Computed values

Ca4In4SbAs3 in R3m, neutral Ca vacancy (V_Ca) (site 2 of 2), 24-atom cell by GGA-PBE -> computed gap between filled and empty levels 0.000 eV
B6C3SeS2, Sb on the S site (Sb_S) in a sheet, 1 in 6 by GGA-PBE (remark: doubtful: the moment doesn't fit the electron count, so bands are partly filled on this k-mesh) -> computed gap between filled and empty levels 0.000 eV
Y3Al2InN6 in P31m, neutral N vacancy (next to 1 In and 3 Y), 36-atom cell by mBJ -> computed gap between filled and empty levels 0.736 eV
Al2BP3 in P3m1, Se substituting for P (next to 4 Al), 16.7% Se by GGA-PBEsol -> computed gap between filled and empty levels 0.000 eV, computed widest gap near the Fermi level 0.283 eV
Ga4P3As in R-3m, neutral P-on-Ga antisite (next to 1 Ga and 3 P), 32-atom cell by PBEsol+D3(BJ) -> computed gap between filled and empty levels 0.000 eV
HgZnSSe in R3m, neutral Hg vacancy (V_Hg) (site 2 of 4), 48-atom cell by GGA-PBEsol -> computed gap between filled and empty levels 0.000 eV
WMoO6 in Pmn21, Cl on the O site (Cl_O) (site 4 of 6), 4.17% Cl by rev-vdW-DF2 -> computed gap between filled and empty levels 0.000 eV
Si2GeSn in P-4m2, Sb on the Sn site (Sb_Sn), under +2% of biaxial strain in the (001) plane, 1 in 8 by LDA -> computed gap between filled and empty levels 0.000 eV